First-principles data

Calculations on ScMgIn intermetallic in P-62m with r2SCAN+rVV10 yield a resistivity times mean free path of 64.8 10⁻¹⁶ Ω m², a resistivity times mean free path, along the best axis of 42.5 10⁻¹⁶ Ω m², a resistivity times mean free path, along the worst axis of 88.0 10⁻¹⁶ Ω m² and a spin polarisation of the current, negative for the minority spin of 0.00 %.

With DFT-PBEsol, we obtain for Zr3HgO in Pm-3m a resistivity times mean free path of 11.5 10⁻¹⁶ Ω m², a resistivity times mean free path, along the best axis of 11.5 10⁻¹⁶ Ω m², a resistivity times mean free path, along the worst axis of 11.5 10⁻¹⁶ Ω m² and a spin polarisation of the current, negative for the minority spin of 0.00 %.

Calculations on Ta3WTe2S6 in Imm2 with DFT-r2SCAN yield a resistivity times mean free path of 29.3 10⁻¹⁶ Ω m², a resistivity times mean free path, along the best axis of 17.2 10⁻¹⁶ Ω m², a resistivity times mean free path, along the worst axis of 499.5 10⁻¹⁶ Ω m² and a spin polarisation of the current, negative for the minority spin of 0.00 %.

Calculations on AlTi4N3 MAX phase with DFT-r2SCAN yield a resistivity times mean free path of 53.8 10⁻¹⁶ Ω m², a resistivity times mean free path, along the best axis of 50.9 10⁻¹⁶ Ω m², a resistivity times mean free path, along the worst axis of 55.4 10⁻¹⁶ Ω m² and a spin polarisation of the current, negative for the minority spin of 0.00 %.

With DFT-r2SCAN, we obtain for scandium titanium nitride (Sc4TiN5) in I4/m a resistivity times mean free path of 19.7 10⁻¹⁶ Ω m², a resistivity times mean free path, along the best axis of 17.5 10⁻¹⁶ Ω m², a resistivity times mean free path, along the worst axis of 21.0 10⁻¹⁶ Ω m² and a spin polarisation of the current, negative for the minority spin of 0.00 %.

Calculations on SbTeSe3 in P2_1/m with r2SCAN+rVV10 yield a resistivity times mean free path of 31.4 10⁻¹⁶ Ω m², a resistivity times mean free path, along the best axis of 21.6 10⁻¹⁶ Ω m², a resistivity times mean free path, along the worst axis of 113.2 10⁻¹⁶ Ω m² and a spin polarisation of the current, negative for the minority spin of 0.00 %.

Calculations on DyNi2Ga in Pnma with DFT-r2SCAN yield a resistivity times mean free path of 17.8 10⁻¹⁶ Ω m², a resistivity times mean free path, along the best axis of 12.2 10⁻¹⁶ Ω m², a resistivity times mean free path, along the worst axis of 23.2 10⁻¹⁶ Ω m² and a spin polarisation of the current, negative for the minority spin of 0.00 %.

With DFT-r2SCAN, we obtain for Ta6Mo intermetallic in C2/m a resistivity times mean free path of 6.5 10⁻¹⁶ Ω m², a resistivity times mean free path, along the best axis of 4.5 10⁻¹⁶ Ω m², a resistivity times mean free path, along the worst axis of 10.1 10⁻¹⁶ Ω m² and a spin polarisation of the current, negative for the minority spin of 0.00 %.

Calculations on Li6Sr5 in Cmmm with DFT-r2SCAN yield a resistivity times mean free path of 19.7 10⁻¹⁶ Ω m², a resistivity times mean free path, along the best axis of 15.7 10⁻¹⁶ Ω m², a resistivity times mean free path, along the worst axis of 22.6 10⁻¹⁶ Ω m² and a spin polarisation of the current, negative for the minority spin of 0.00 %.

With DFT-r2SCAN, we obtain for Hf3SnC in Cmcm a resistivity times mean free path of 17.1 10⁻¹⁶ Ω m², a resistivity times mean free path, along the best axis of 10.1 10⁻¹⁶ Ω m², a resistivity times mean free path, along the worst axis of 34.3 10⁻¹⁶ Ω m² and a spin polarisation of the current, negative for the minority spin of 0.00 %.

With DFT-r2SCAN, we obtain for holmium cobalt silicide (HoCoSi2) in Cmcm a resistivity times mean free path of 12.7 10⁻¹⁶ Ω m², a resistivity times mean free path, along the best axis of 8.5 10⁻¹⁶ Ω m², a resistivity times mean free path, along the worst axis of 33.8 10⁻¹⁶ Ω m² and a spin polarisation of the current, negative for the minority spin of 0.00 %.

Calculations on zirconium tin telluride (ZrSnTe) in P4/nmm with r2SCAN+rVV10 yield a resistivity times mean free path of 50.8 10⁻¹⁶ Ω m², a resistivity times mean free path, along the best axis of 36.3 10⁻¹⁶ Ω m², a resistivity times mean free path, along the worst axis of 253.3 10⁻¹⁶ Ω m² and a spin polarisation of the current, negative for the minority spin of 0.00 %.

Calculations on Y4AsTe3 in Cmmm with DFT-r2SCAN yield a resistivity times mean free path of 27.5 10⁻¹⁶ Ω m², a resistivity times mean free path, along the best axis of 24.7 10⁻¹⁶ Ω m², a resistivity times mean free path, along the worst axis of 33.4 10⁻¹⁶ Ω m² and a spin polarisation of the current, negative for the minority spin of 0.00 %.

With r2SCAN+rVV10, we obtain for Bi4InSe7 in P-3m1 a resistivity times mean free path of 43.7 10⁻¹⁶ Ω m², a resistivity times mean free path, along the best axis of 31.8 10⁻¹⁶ Ω m², a resistivity times mean free path, along the worst axis of 174.5 10⁻¹⁶ Ω m² and a spin polarisation of the current, negative for the minority spin of 0.00 %.

With r2SCAN+rVV10, we obtain for HoAu3Al7 in R-3c a resistivity times mean free path of 28.3 10⁻¹⁶ Ω m², a resistivity times mean free path, along the best axis of 22.1 10⁻¹⁶ Ω m², a resistivity times mean free path, along the worst axis of 64.8 10⁻¹⁶ Ω m² and a spin polarisation of the current, negative for the minority spin of 0.00 %.

With DFT-r2SCAN, we obtain for Mn3FeCo4 in P4/mmm a resistivity times mean free path of 12.4 10⁻¹⁶ Ω m², a resistivity times mean free path, along the best axis of 11.8 10⁻¹⁶ Ω m², a resistivity times mean free path, along the worst axis of 14.0 10⁻¹⁶ Ω m² and a spin polarisation of the current, negative for the minority spin of 85 %.